| Crystal | Theory | Sn-L bond length in the reactant (L = leaving ligand, bound through S) [angstrom] | Summed Wiberg-Mayer bond order to the departing ligand | Relaxed force constant of the cleaved bond, before cleavage [N/m] | Σq_Bader over the atoms of the leaving ligand, reactant state [e] | Electronic bond dissociation energy without fragment relaxation [kJ mol⁻¹] |
|---|---|---|---|---|---|---|
| gas-phase reaction SnCl3(SMe) → SnCl3 + SMe | PBE0-D3(BJ) | 2.358 | 0.94 | 213 | -0.29 | 273 |